AlTaCl<sub>8</sub> [Cmcm, no. 63] / r²SCAN+rVV10 / Ta quadrupolar coupling constant C<sub>Q</sub> (absolute value) 1891 MHz / position of the highest-frequency peak in the tantalum NQR spectrum 395 MHz
Cs<sub>2</sub>LiAlP<sub>2</sub> [Ibam, no. 72] / r²SCAN+rVV10 / Li quadrupolar coupling constant C<sub>Q</sub> (absolute value) 0.138 MHz / position of the highest-frequency peak in the lithium NQR spectrum 0.069 MHz / Al-site V<sub>zz</sub> 0.31 ×10²¹ V/m² / η<sub>Q</sub>(Al) 0.12 / Al quadrupolar coupling constant C<sub>Q</sub> (absolute value) 1.09 MHz / position of the highest-frequency peak in the aluminum NQR spectrum 0.326 MHz
Mn<sub>4</sub>ZnInC<sub>2</sub> [P-6m2, no. 187] / r²SCAN / In quadrupolar coupling constant C<sub>Q</sub> (absolute value) 246 MHz / position of the highest-frequency peak in the indium NQR spectrum 41.0 MHz / C-site V<sub>zz</sub> 0.48 ×10²¹ V/m² / η<sub>Q</sub>(C) 0.00
BaCoPuO5 [C2/c] / r²SCAN+U / Co quadrupolar coupling constant C<sub>Q</sub> (absolute value) 18.6 MHz / position of the highest-frequency peak in the cobalt NQR spectrum 3.79 MHz
NpMn<sub>2</sub>Ge<sub>2</sub> [I4/mmm, no. 139] / r²SCAN / Ge quadrupolar coupling constant C<sub>Q</sub> (absolute value) 37.4 MHz / position of the highest-frequency peak in the germanium NQR spectrum 6.22 MHz
KNaCmTaO<sub>5</sub> [P4/nmm, no. 129] / r²SCAN / Na quadrupolar coupling constant C<sub>Q</sub> (absolute value) 1.81 MHz / position of the highest-frequency peak in the sodium NQR spectrum 0.906 MHz / Ta-site V<sub>zz</sub> 24.1 ×10²¹ V/m² / η<sub>Q</sub>(Ta) 0.00 / Ta quadrupolar coupling constant C<sub>Q</sub> (absolute value) 1849 MHz / position of the highest-frequency peak in the tantalum NQR spectrum 396 MHz
AuInZrTe<sub>3</sub> [Cmcm, no. 63] / r²SCAN+rVV10 / Zr quadrupolar coupling constant C<sub>Q</sub> (absolute value) 22.7 MHz / position of the highest-frequency peak in the zirconium NQR spectrum 6.37 MHz
ScZr<sub>2</sub>Au<sub>6</sub> [C2/m, no. 12] / r²SCAN / Zr quadrupolar coupling constant C<sub>Q</sub> (absolute value) 14.2 MHz / position of the highest-frequency peak in the zirconium NQR spectrum 4.20 MHz
Sc2RuGeSi [C2/m] / r²SCAN / Ge quadrupolar coupling constant C<sub>Q</sub> (absolute value) 42.3 MHz / position of the highest-frequency peak in the germanium NQR spectrum 7.05 MHz / Si-site V<sub>zz</sub> -2.92 ×10²¹ V/m² / η<sub>Q</sub>(Si) 0.51
Ba<sub>2</sub>LaAlSe<sub>5</sub> [Cmc2<sub>1</sub>, no. 36] / r²SCAN+rVV10 / Al quadrupolar coupling constant C<sub>Q</sub> (absolute value) 6.48 MHz / position of the highest-frequency peak in the aluminum NQR spectrum 1.91 MHz
Ca<sub>3</sub>RhGa<sub>3</sub>Ge<sub>2</sub> [P-62m, no. 189] / r²SCAN / Ge quadrupolar coupling constant C<sub>Q</sub> (absolute value) 78.9 MHz / position of the highest-frequency peak in the germanium NQR spectrum 13.1 MHz
Sr<sub>2</sub>Pt<sub>8</sub>As [Amm2, no. 38] / r²SCAN / As quadrupolar coupling constant C<sub>Q</sub> (absolute value) 42.1 MHz / position of the highest-frequency peak in the arsenic NQR spectrum 23.1 MHz